First-principles data

(11-20)-oriented KCdBiCl6 surface (P312), 10.4 Å slab | GGA-PBEsol | electron affinity: 3.8 eV
Y3N2 (R-3m), (11-20) surface, 3.5 Å film | HSE03 | vacuum work function: 2.9 eV
(010)-oriented HfPt3Pd4 surface (Immm), 8.0 Å slab | rev-vdW-DF2 (remark: doubtful: it includes the strain energy of another functional's geometry) | γ_surf: 2.2 J/m²
(010)-oriented orthorhombic BaVS3 surface, 17.1 Å slab | HSEsol (remark: doubtful: this k-mesh is coarse for a metal) | vacuum work function: 3.9 eV
Nb3Ru4Ga (R-3m), neutral Nb-on-Ga antisite, 32-atom cell, from the pure elements | r²SCAN | E_f: 1.5 eV
Zr4Co7Ge6 (Im-3m), neutral germanium-site vacancy, simulation box of 34 atoms | GAM | electronic density of states near the Fermi level (within about 0.4 eV): 0.678 states/eV per atom
Ti4Ir3 (P63/m), (0001) surface, 11.0 Å film | HSE | calculated electronic band gap: 0.0 eV
NbRhCu4 (F-43m) | AM05 | electronic density of states near the Fermi level (within about 0.4 eV): 0.410 states/eV per atom